Simulation summary

According to MACE-MPA-0 (machine-learned potential), Au4In2SnSb in I4/mmm, no. 139 has a V/N of 23.9 Å³ per atom.